First-principles data

## CaC2-II
PBEsol results
shear modulus (VRH average): 17.84 GPa
Hill Young's modulus EH: 48.27 GPa
Poisson's ratio νH in the Hill approximation: 0.353
polycrystalline P-wave velocity: 5.866 km s⁻¹
shear sound speed (polycrystalline): 2.795 km s⁻¹

## tetragonal PbSn2ZnSe4 (P4mm)
PBEsol results
density of states within about 0.2 eV of the Fermi energy: 0.115 states/eV per atom

## rhombohedral Cd3HgS2Te2 (R3m)
Stillinger-Weber (force field) results
lowest ω_opt(Γ) (< 0 if imaginary): 36.47 cm⁻¹

## monoclinic Cd4AtI7 (Cm)
r²SCAN+rVV10 results
average nearest-neighbor distance at the 6-coordinate Cd site: 3.006 Å

## orthorhombic U4B3C5 (Pmm2), +3.6% uniaxial strain along [100], other dimensions held
rVV10+SOC results
calculated band gap: 0.0 eV

## Pt2NiCu5 (C2/m)
EAM (force field) results
lowest ω_opt(Γ) (< 0 if imaginary): -74.48 cm⁻¹

## hexagonal MnNi6Zn (P-6m2), -3.6% uniaxial strain along [1-100]
OFR2 results
calculated band gap: 0.0 eV

## CrPt6Ga (P4/mmm)
r²SCAN results
magnetic moment: 0.4 μ_B/atom

## trigonal HfTaSnS6 (P3m1)
OFR2 results
calculated band gap: 0.0 eV

## CaTiF6 (Fm-3m), on the lattice of CaWF6
r²SCAN results
average nearest-neighbour interatomic distance: 1.946 Å
average nearest-neighbor distance at the 6-coordinate Ti site: 1.891 Å

## tetragonal CsK2InBr4 (I4/mmm), at 4 GPa
GLLB-SC results
average electron effective mass: 0.44 m_e

## orthorhombic CdZrO3 (Pnma), at 10 GPa
r²SCAN results
volume: 12 A^3/atom